DFT results

| Compound | Space group | System | lab value | Functional | Remark | Result |
|---|---|---|---|---|---|---|
| ScCuOTe | P4/nmm | - | - | PET-OMat-S (machine-learned potential) | - | Hill shear modulus 25.35 GPa; modulus of elasticity (Hill average) 68.36 GPa; elastic stiffness c11 146.0 GPa; elastic stiffness c12 51.64 GPa; elastic stiffness c13 41.78 GPa; elastic stiffness c33 119.2 GPa |
| KBaSb | P63/mmc | - | - | PET-OMat-S (machine-learned potential) | - | Hill shear modulus 10.23 GPa; modulus of elasticity (Hill average) 26.20 GPa; elastic stiffness c11 39.31 GPa; elastic stiffness c12 25.92 GPa; elastic stiffness c13 8.08 GPa; elastic stiffness c33 27.11 GPa |
| B4PAsSb2 | Pmm2 | - | - | PET-OMat-S (machine-learned potential) | - | Hill shear modulus 95.67 GPa; modulus of elasticity (Hill average) 225.0 GPa; Poisson's ratio (Hill) 0.176; empirically predicted hardness HV 14.45 GPa; polycrystalline longitudinal sound velocity 6.800 km s⁻¹; speed of sound (shear waves, polycrystal) 4.264 km s⁻¹ |
| BaCd5 | P6/mmm | - | - | DFT-PBEsol | - | Hill shear modulus 22.47 GPa; modulus of elasticity (Hill average) 58.21 GPa; elastic stiffness c11 68.81 GPa; elastic stiffness c12 32.31 GPa; elastic stiffness c13 33.27 GPa; elastic stiffness c33 96.98 GPa |
| SiO2 (silicon dioxide) | C2221 | under 4 GPa pressure | SiO2 (amorphous) at ambient pressure: shear modulus 30 GPa (288 K, fibre), Young's modulus 69 GPa (298 K), transverse speed of sound 3.76 km/s; SiO2 (amorphous, vitreous) at ambient pressure: Poisson's ratio 0.17 (298 K); SiO2 (quartz, P3121) at ambient pressure: longitudinal speed of sound 5970 m/s (mean over crystal orientations) | DFT-PBEsol | - | Hill shear modulus 21.67 GPa; modulus of elasticity (Hill average) 54.46 GPa; Poisson's ratio (Hill) 0.257; polycrystalline longitudinal sound velocity 5.090 km s⁻¹; speed of sound (shear waves, polycrystal) 2.913 km s⁻¹ |
| YScN2 | Cmmm | - | - | DFT-PBEsol | - | Hill shear modulus 137.2 GPa; modulus of elasticity (Hill average) 330.6 GPa; Poisson's ratio (Hill) 0.205; polycrystalline longitudinal sound velocity 8.389 km s⁻¹; speed of sound (shear waves, polycrystal) 5.110 km s⁻¹; Debye temperature derived from elastic moduli 718.5 K |
| CaCd2ZnTe4 | I-4 | - | - | PET-MAD-S 1.6 (machine-learned potential) | - | Hill shear modulus 11.17 GPa; modulus of elasticity (Hill average) 30.52 GPa; elastic stiffness c11 46.36 GPa; elastic stiffness c12 33.12 GPa; elastic stiffness c13 33.58 GPa; elastic stiffness c33 49.89 GPa |
| SrGa2H2 | P-3m1 | - | - | PET-OMAD-S (machine-learned potential) | - | Hill shear modulus 37.35 GPa; modulus of elasticity (Hill average) 88.11 GPa; elastic stiffness c11 118.4 GPa; elastic stiffness c12 31.51 GPa; elastic stiffness c13 19.74 GPa; elastic stiffness c33 59.75 GPa |
| HfGeO4 | C2221 | - | - | DFT-PBEsol | - | Hill shear modulus 18.36 GPa; modulus of elasticity (Hill average) 51.10 GPa; Poisson's ratio (Hill) 0.392; polycrystalline longitudinal sound velocity 5.458 km s⁻¹; speed of sound (shear waves, polycrystal) 2.299 km s⁻¹ |
| Sb2Te2Se | Immm | - | - | DFT (LDA) | - | Hill shear modulus 17.95 GPa; modulus of elasticity (Hill average) 47.30 GPa; Poisson's ratio (Hill) 0.318; polycrystalline longitudinal sound velocity 3.245 km s⁻¹; speed of sound (shear waves, polycrystal) 1.678 km s⁻¹; Debye temperature derived from elastic moduli 179.8 K |
| TaRhNi | P63/mmc | - | - | hybrid DFT (HSE06) | - | Hill shear modulus 94.77 GPa; modulus of elasticity (Hill average) 254.2 GPa; elastic stiffness c11 424.8 GPa; elastic stiffness c12 262.7 GPa; elastic stiffness c13 132.2 GPa; elastic stiffness c33 495.4 GPa |
| B4N2PAs | R3m | - | - | SevenNet-l3i5 (machine-learned potential) | doubtful: it relaxed to a cell whose proportions differ from the given one's by over 8% | Hill shear modulus 96.90 GPa; modulus of elasticity (Hill average) 249.9 GPa; elastic stiffness c11 259.6 GPa; elastic stiffness c12 148.1 GPa; elastic stiffness c13 118.5 GPa; elastic stiffness c33 560.4 GPa |
| SrCaAu2P2 | P-3m1 | - | - | PET-OMAD-S (machine-learned potential) | - | Hill shear modulus 39.92 GPa; modulus of elasticity (Hill average) 100.7 GPa; elastic stiffness c11 162.7 GPa; elastic stiffness c12 61.79 GPa; elastic stiffness c13 37.68 GPa; elastic stiffness c33 81.43 GPa |
| W2PtPd3 | Pmm2 | - | - | PET-OMAD-S (machine-learned potential) | - | Hill shear modulus 119.6 GPa; modulus of elasticity (Hill average) 311.7 GPa; Poisson's ratio (Hill) 0.303; polycrystalline longitudinal sound velocity 5.047 km s⁻¹; speed of sound (shear waves, polycrystal) 2.683 km s⁻¹; Debye temperature derived from elastic moduli 364.4 K |
| CuHg2GaTe4 | I-4 | - | - | DFT-PBEsol | - | Hill shear modulus 19.03 GPa; modulus of elasticity (Hill average) 50.49 GPa; elastic stiffness c11 64.61 GPa; elastic stiffness c12 40.77 GPa; elastic stiffness c13 40.71 GPa; elastic stiffness c33 62.47 GPa |
| BeHgS2 | Pmc21 | - | - | PET-MAD-S 1.6 (machine-learned potential) | - | Hill shear modulus 32.52 GPa; modulus of elasticity (Hill average) 85.06 GPa; Poisson's ratio (Hill) 0.308; polycrystalline longitudinal sound velocity 4.471 km s⁻¹; speed of sound (shear waves, polycrystal) 2.355 km s⁻¹; Debye temperature derived from elastic moduli 291.9 K |
| MgMoO4 (magnesium molybdate) | Cmcm | - | - | PET-OMAD-S (machine-learned potential) | - | Hill shear modulus 39.70 GPa; modulus of elasticity (Hill average) 97.03 GPa; Poisson's ratio (Hill) 0.222; polycrystalline longitudinal sound velocity 5.347 km s⁻¹; speed of sound (shear waves, polycrystal) 3.196 km s⁻¹; Debye temperature derived from elastic moduli 446.4 K |
| In5AlP4Sb2 | P3m1 | - | - | DFT-PBEsol | - | Hill shear modulus 26.10 GPa; modulus of elasticity (Hill average) 68.04 GPa; elastic stiffness c11 95.62 GPa; elastic stiffness c12 40.36 GPa; elastic stiffness c13 34.31 GPa; elastic stiffness c33 110.2 GPa |
| GaAlBSb3 | Imm2 | - | - | DFT-PBEsol | - | Hill shear modulus 35.81 GPa; modulus of elasticity (Hill average) 90.57 GPa; Poisson's ratio (Hill) 0.265; empirically predicted hardness HV 5.407 GPa; polycrystalline longitudinal sound velocity 4.624 km s⁻¹; speed of sound (shear waves, polycrystal) 2.615 km s⁻¹ |
| Li2PdSb | F-43m | - | - | PET-OMAD-S (machine-learned potential) | - | Hill shear modulus 26.95 GPa; modulus of elasticity (Hill average) 71.75 GPa; elastic stiffness c11 81.14 GPa; elastic stiffness c12 65.70 GPa; elastic stiffness c44 57.89 GPa; Poisson's ratio (Hill) 0.331 |
| RbAsS2 | Cc | - | - | SevenNet-0 (machine-learned potential) | - | Hill shear modulus 4.07 GPa; modulus of elasticity (Hill average) 10.75 GPa; Poisson's ratio (Hill) 0.320; polycrystalline longitudinal sound velocity 2.400 km s⁻¹; speed of sound (shear waves, polycrystal) 1.236 km s⁻¹; Debye temperature derived from elastic moduli 126.0 K |
| W4Nb2C3Si3 | P3m1 | - | - | PET-MAD-S 1.6 (machine-learned potential) | - | Hill shear modulus 118.2 GPa; modulus of elasticity (Hill average) 303.6 GPa; elastic stiffness c11 342.3 GPa; elastic stiffness c12 154.3 GPa; elastic stiffness c13 184.9 GPa; elastic stiffness c33 390.6 GPa |
| La2GaSi2 | P4/mbm | - | - | DFT-PBEsol | - | Hill shear modulus 40.67 GPa; modulus of elasticity (Hill average) 100.9 GPa; elastic stiffness c11 76.96 GPa; elastic stiffness c12 43.13 GPa; elastic stiffness c13 60.63 GPa; elastic stiffness c33 145.5 GPa |
| Ga3BN2P2 | P3m1 | - | - | MACE-MPA-0 (machine-learned potential) | - | Hill shear modulus 39.41 GPa; modulus of elasticity (Hill average) 101.5 GPa; elastic stiffness c11 125.7 GPa; elastic stiffness c12 45.57 GPa; elastic stiffness c13 53.63 GPa; elastic stiffness c33 170.4 GPa |